First-principles data

Calculations on gaseous NiHBrCl2 with ωB97M-V//ωB97X-D3(BJ) (remark: spin-contaminated; a species has a lower, rearranged form) yield a S–T gap (E$_{triplet}$ − E$_{singlet}$) of 1.0 kJ mol⁻¹.